Calculated properties

compound	case	theory	Wiberg bond index of the Si–Sb bond to the leaving group	intrinsic atomic orbital (IAO) charge on the Si center [e]	partial charge on the leaving antimony from intrinsic atomic orbital analysis [e]	WBI of the newly formed Si–F bond
first intermediate in the aqueous cleavage of the Si-Sb bond of Si(OH)3-SbH2 (a cluster model of antimony-doped silicon) by HF	3 further explicit waters, etchant at 1 mol/L, associative path; at this point: adduct	ωB97M-V/SMD//B3LYP-D4	0.86	1.56	0.06	0.46